Calculated properties

## Rh2AgSn2 (P4/mbm)
DFT (r2SCAN) results
resistivity times mean free path along worst axis: 20.9 ×10⁻¹⁶ Ω m²